## Cr₃HfTi₂N₆ (P3m1)
DFT (PBEsol) results
density of states within about 0.4 eV of the Fermi energy: 0.455 states/eV per atom
electron spin polarization in an energy window around EF: 14.91 %
maximum local spin moment: 2.154 Bohr magnetons

## HfTi₄NbN₆ (P4mm), Ti_Nb⁰ defect, 48-atom cell
r2SCAN meta-GGA results
density of states within about 0.4 eV of the Fermi energy: 0.409 states/eV per atom

## MgAu₆In (P6̄m2)
DFT (PBEsol) results
remark: doubtful
density of states within about 0.4 eV of the Fermi energy: 0.327 states/eV per atom

## hcp rubidium, Rbᵢ⁰ defect, 36-atom cell
DFT-LDA results
density of states within about 0.4 eV of the Fermi energy: 0.726 states/eV per atom

## Ba₂LiAgCu₂As₄ (P4̄m2)
r2SCAN meta-GGA results
density of states within about 0.4 eV of the Fermi energy: 0.367 states/eV per atom
ΔE_mix vs. P4/nmm BaAgCuAs₂ and P4/nmm BaLiCuAs₂: -12.86 meV atom⁻¹

## La₈Rh₅Co (I4̄), Ru_Rh defect (site 1 of 2), 1 in 10
HSE06 hybrid DFT results
density of states within about 0.4 eV of the Fermi energy: 0.460 states/eV per atom

## Cu3Au-type CrPt₃, Bi_Pt defect, 1 in 24
HSE06 hybrid DFT results
density of states within about 0.4 eV of the Fermi energy: 0.586 states/eV per atom
electron spin polarization in an energy window around EF: 21.92 %
maximum local spin moment: 3.465 Bohr magnetons

## Zr₅ScNbRh₅ (P1), far pair
r2SCAN+SOC results
density of states within about 0.4 eV of the Fermi energy: 0.669 states/eV per atom

## PdAl₄Si (R3̄m)
DFT-LDA results
remark: doubtful
density of states within about 0.4 eV of the Fermi energy: 0.340 states/eV per atom

## TaPt₂Pd (Pmmn), Hf_Ta defect, 1 in 8
r2SCAN+SOC results
density of states within about 0.4 eV of the Fermi energy: 0.444 states/eV per atom

## Ti₂GeN (R3̄m)
HSE06 hybrid DFT results
density of states within about 0.4 eV of the Fermi energy: 0.500 states/eV per atom

## HfTi₇Zn₄N₄ (C2/m), close pair
HSE06 hybrid DFT results
density of states within about 0.4 eV of the Fermi energy: 0.341 states/eV per atom

## SrLa₃Rh₈ (R3m), V_La⁰ defect (next to 1 La, 12 Rh and 3 Sr), 36-atom cell
r2SCAN+SOC results
density of states within about 0.4 eV of the Fermi energy: 0.840 states/eV per atom

## MgMnSn (P4/nmm)
DFT-LDA results
density of states within about 0.4 eV of the Fermi energy: 0.805 states/eV per atom
electron spin polarization in an energy window around EF: -26.31 %
maximum local spin moment: 3.059 Bohr magnetons

## Zr4MoIn3 (P4/mmm), Ta substituting for Zr (13-fold site), 1 in 16
DFT (PBEsol) results
density of states within about 0.4 eV of the Fermi energy: 0.640 states/eV per atom

## HfZr₂N (Cmc2₁), V_N⁰ defect, 32-atom cell
HSE06 hybrid DFT results
density of states within about 0.4 eV of the Fermi energy: 0.465 states/eV per atom

## Au₈Ag₃Ga₂ (Cmmm), Ga_Au⁰ defect (9-fold site), 26-atom cell
SG4 results
density of states within about 0.4 eV of the Fermi energy: 0.332 states/eV per atom

## La2Pt4AlGe3 (P-4m2)
HISS results
density of states within about 0.4 eV of the Fermi energy: 0.404 states/eV per atom

## Sr2PdZn3Ga4 (C222), Ge substituting for Ga (site 2 of 3), 1 in 12
DFT (PBEsol) results
density of states within about 0.4 eV of the Fermi energy: 0.429 states/eV per atom

## AgRh₅Se₈ (I4̄m2), V_Rh⁰ defect (4-fold site), 28-atom cell
r2SCAN meta-GGA results
density of states within about 0.4 eV of the Fermi energy: 0.542 states/eV per atom

## La2Rh3Ni (R-3m), Co substituting for Rh, 1 in 12
r2SCAN meta-GGA results
density of states within about 0.4 eV of the Fermi energy: 0.644 states/eV per atom

## disilicon carbide (Si₂C) (Cm), N_C defect (site 3 of 4), 8.33% N
DFT (PBEsol) results
density of states within about 0.4 eV of the Fermi energy: 0.161 states/eV per atom

## Hf₂TaS₄Se₂ (P3̄m1), Bi_S defect (site 2 of 2), 1 in 16
vdW-DF-C09 results
density of states within about 0.4 eV of the Fermi energy: 0.319 states/eV per atom

## Hf4GaAsN2 (P-6m2), neutral Ga-on-Hf antisite (site 1 of 2), 32-atom cell
r2SCAN meta-GGA results
density of states within about 0.4 eV of the Fermi energy: 0.303 states/eV per atom